Simulation summary

formula; system; functional; remark; energy of the transition state relative to the neutral site alone and HF in the gas [eV]
regular Al-O bond near the interface of amorphous Al2O3 on monolayer WSe2; 1.8 Å into the amorphous Al2O3 from interface 1, total charge 0, reaction: among the atoms of Al-O + HF, a step that breaks Al-O and O-H and forms Al-F and O-H; RPBE; "one path at one site in one model; a more direct path may be much lower; may include a change elsewhere in the stack; the top is that of the reactants' approach, before the bond breaks; not checked against measurements"; 0.06